{"formula": "P42/nmc tetragonal Hf0.5Zr0.5O2, Ba on 6.25% of cation sites, compensating O vacancies on 3.12% of O sites", "case": "in-plane cell vectors of the polar phase's (111) plane scaled by 0% biaxial strain, own orientation of lowest energy, one special quasi-random Hf15Zr15Ba2O62 cell", "xc": "r2SCAN+rVV10", "remark": "the tetragonal cell is distorted, and is tetragonal only on average", "average Born effective charge of Ba [e]": 2.84, "average Born effective charge of Hf [e]": 5.23, "average Born effective charge of Zr [e]": 5.31, "average Born effective charge of O [e]": -2.64}